{"compound": "low-cristobalite SiO2(101) (single-silanol coverage: 4.9 nm⁻²)", "system": "band of the Si-O stretch of OH bonded to Si (the lower in wavenumber of 2 such; 2 modes per cell) at the reacting site after the step O-Ru(C5H5)* + HCOOH → O-Ru(O2CH)* + CpH (earlier: RuCp2 binds at O-H and loses Cp as CpH), cell area 1.6 nm²", "method": "GGA-PBEsol", "remark": "such values missed their lab check in r2SCAN+rVV10; the product may have lower forms", "harmonic wavenumber (intensity-weighted mean) [cm-1]": 899}
{"compound": "monoclinic HfO2", "space_group": "P21/c", "system": "S on O's site next to Si on Hf's site, charge 0, on the O site with 4 Hf at 2.14 to 2.25 Å, atom: Hf with 6 O at 2.02 to 2.24 Å and 1 S at 2.50 Å, 2.5 Å from the defect", "method": "HSE06 ΔSCF on r2SCAN geometries", "remark": "such values missed their lab check, which had only other elements; the frozen core may make Hf's shifts 10 to 20% too large", "core-level Hf 4f binding-energy shift (relative to the perfect crystal) [eV]": -0.43}